First-principles data

Within PBEsol, GeSiC2 in P-4m2 is found to have an average volume per atom of 11.2 A^3/atom. Nowotny–Juza LiCdP was studied in PBEsol (remark: without LO-TO splitting), where its top zone-centre optical mode equals 304 cm⁻¹. Within PBEsol, HfMoN in P3m1 is found to have a Θ_D (elastic) of 457.0 K. Within PBEsol, Pb3CdSe4 in R-3m is found to have a ρ_calc of 8.131 g cm⁻³, a ⟨d_NN⟩ of 2.967 Å, a lattice parameter along the a axis of 4.237 Å, a lattice constant c of 41.37 Å and a mean distance between the selenium site and the 6 closest atoms of 2.995 Å.